Calculated properties

Hf<sub>3</sub>Te<sub>2</sub> in I4/mmm, +4.5% [100] uniaxial strain, lateral dimensions fixed by rVV10 (remark: without LO-TO splitting) => highest Γ-point phonon frequency 166 cm⁻¹
ordered Sn<sub>0.875</sub>Ge<sub>0.125</sub>AsSe in P2, at 2 GPa by HSE06+D3(BJ) => calculated minimum direct energy gap 1.959 eV
Au<sub>4</sub>In<sub>7</sub>Pd in P-43m by r²SCAN => mass density 10.28 g/cm³, mean nearest-neighbour distance 2.811 angstrom, length of lattice vector a 6.498 angstrom, mean nearest-neighbour (NN) distance of indium for a coordination number of 4 2.815 angstrom, mean nearest-neighbour (NN) distance of palladium for a coordination number of 4 2.807 angstrom
K4Na2PSb in P-6m2 by GGA-PBEsol => bulk modulus B 17 GPa
6H-zinc sulfide by HSE => calculated minimum direct energy gap 3.409 eV; vs measured: band gap = 3.84 eV (6H)
TaIr<sub>2</sub>Ga in I4/mmm by GGA-PBEsol => C13 211.0 GPa, C33 453.3 GPa, C44 81.36 GPa, polycrystalline Poisson's ratio ν (Hill average) 0.356, longitudinal wave speed c<sub>L</sub> in a polycrystal 4.726 km s⁻¹, v<sub>t</sub> (polycrystal) 2.232 km s⁻¹
HgPd<sub>2</sub>Cu<sub>3</sub> in P-3m1 by PET-OMat-S (machine-learned potential) => formation energy from the elements -0.06 eV/atom
ordered Hg<sub>0.5</sub>Cd<sub>0.5</sub>Se<sub>0.25</sub>Te<sub>0.75</sub> in Amm2 by GGA-PBEsol (remark: without LO-TO splitting) => highest Γ-point phonon frequency 169 cm⁻¹